First-principles data

Compound & Space group & Method & Mean distance from As to its nearest neighbour [Å] & Mean distance from P to its nearest neighbour [Å] \\
\hline
In$_{2}$SrBa$_{2}$AsP$_{3}$ & Cm, #8 & HSE06 & 2.586 & 2.592 \\